Simulation summary

monoclinic AuAgTeSe$_{3}$ in P2$_{1}$/m, #11, bromine-for-selenium substitution, Wyckoff position 4f (0.06, 0.01, 0.29), growth conditions most favorable for the defect by r²SCAN+rVV10 with HSE06 band edges (remark: further charges may be stable) -> E$_{form}$ at the VBM (q = +1) 1.32 eV, E$_{form}$ at the VBM (q = 0) 1.52 eV
SrMg2Bi2 in P-3m1, Mg vacancy, in the growth that favours it most by r²SCAN+rVV10 with HSE06 band edges -> E$_{form}$ at the VBM (q = +2) 2.38 eV, E$_{form}$ at the VBM (q = 0) 1.99 eV, E$_{form}$ at the VBM (q = -1) 2.01 eV, E$_{form}$ at the VBM (q = -2) 2.09 eV
chalcopyrite AgGaSe2 in I-42d, Tm on Ag's site, in the growth that favours it most by r²SCAN with HSE06 band edges (remark: further charges may be stable) -> E$_{form}$ at the VBM (q = +2) 0.09 eV, E$_{form}$ at the VBM (q = +1) 1.43 eV, E$_{form}$ at the VBM (q = 0) 2.82 eV
monoclinic CuYSe$_{2}$ in C2/m, #12, yttrium self-interstitial, at the chemical potential limit most favorable to the defect by r²SCAN with HSE06 band edges (remark: further charges may be stable) -> E$_{form}$ at the VBM (q = +3) 0.76 eV, E$_{form}$ at the VBM (q = +2) 1.58 eV, E$_{form}$ at the VBM (q = +1) 2.95 eV